Calculations on FeF3 [P63/mcm] with r²SCAN+U (remark: the magnetic order is undecided) yield a net moment of 1.25 μB/atom. Calculations on Fe2 Ga1 Sc1 [No. 225] with DFT (PBE) yield a net moment of 0.00 μB/atom. With r2SCAN meta-GGA, we obtain for Fe1 Mn3 Nb2 [No. 194] a net moment of 0.00 μB/atom. Calculations on Fe1 Ga1 Mg1 S4 [No. 82] with r2SCAN meta-GGA yield a net moment of 0.00 μB/atom. Calculations on Ge1 Sc1 Zr1 [No. 139] with r2SCAN meta-GGA yield a net moment of 0.00 μB/atom. With HSE06 hybrid DFT, we obtain for La1 Lu1 Se3 [No. 63] a net moment of 0.00 μB/atom. With r²SCAN+rVV10, we obtain for In2 Pd1 S4 [No. 87] a net moment of 0.00 μB/atom. Calculations on Cu1 O3 Y1 [No. 62] with r2SCAN meta-GGA yield a net moment of 0.00 μB/atom.